crystal	space group	case	functional	remark	result
Suzuki-type Na6CdCl8	-	Ag_{Cd} center	HSE06	further charges may be stable	transition level ε(0/+) measured from the VBM 0.75 eV; transition level ε(0/+) measured down from the CBM 4.85 eV; transition level ε(−/0) measured from the VBM 2.09 eV; transition level ε(−/0) measured down from the CBM 3.51 eV
Ag2Cd3P10	R3m, #160	Va_{Ag} center, 3a position with (x, y, z) = (0, 0, 0)	HSE06	further charges may be stable	transition level ε(−/+) measured from the VBM 0.44 eV; transition level ε(−/+) measured down from the CBM 1.09 eV
HfIn	P4/mmm, #123	(001) surface, In-terminated, with Hf beneath	r²SCAN	-	work function φ 4.10 eV
rutile magnesium difluoride	P42/mnm, #136	Y_{Mg} center, in the growth environment that most promotes this defect	r²SCAN with HSE06 band edges	further charges may be stable	formation energy in the +1 charge state with the Fermi level at the valence band maximum -5.88 eV
AgTi4(PO4)6	P-1, #2	(001) surface, terminated by Ti (out of TiO2), with 2 O (out of TiO2) and O beneath	r²SCAN	-	outward shift δz of outer Ti atoms with respect to mid-slab -1.67 Å
YSc3O6	P21/m, #11	Va_{O} center, reduced coordinates (0.47, 0.25, 0.1), position 2e	r²SCAN with HSE06 band edges	further charges may be stable	emission bandwidth at 300 K for hole capture by a center of charge +1 0.65 eV
Li2CuO2 (dilithium cuprate)	Immm, #71	(101) surface, Cu-terminated, with Li beneath, from the bulk band edges	r²SCAN	-	EA 3.39 eV
ZnGa2S4	P-42m	Al on Zn's site, in the growth that favours it most	r²SCAN with HSE06 band edges	-	formation energy in the +1 charge state with the Fermi level at the valence band maximum -1.75 eV; formation energy in the 0 charge state with the Fermi level at the valence band maximum 1.38 eV; formation energy in the -1 charge state with the Fermi level at the valence band maximum 4.67 eV
TlGeF3	P21/m	-	r²SCAN+rVV10	-	E_exf 20.3 meV Å⁻²; exfoliation energy E_exf 56 meV/atom; ionisation energy of the monolayer 6.58 eV
Nb3Ga2	P4/mbm, #127	(100) surface, Nb-terminated, with Ga beneath and, on the other side, Ga-terminated, with Nb beneath	r²SCAN	-	average surface energy 2.48 J m-2; mean tensile surface stress averaged over in-plane directions 1.6 N/m
Cu2SiSeS2	Imm2, #44	F_{Se} center, in the growth environment that most promotes this defect	r²SCAN with HSE06 band edges	-	formation energy in the +1 charge state with the Fermi level at the valence band maximum 1.18 eV; formation energy in the 0 charge state with the Fermi level at the valence band maximum 2.07 eV; formation energy in the -1 charge state with the Fermi level at the valence band maximum 2.35 eV
LaBiCu2O2S2	P4mm, #99	N_{S} center, 1a position with (x, y, z) = (0, 0, 0.51)	r²SCAN with HSE06 band edges	-	no. of unpaired e⁻ (charge +1) 0.00; no. of unpaired e⁻ (charge 0) 1; no. of unpaired e⁻ (charge -1) 0.00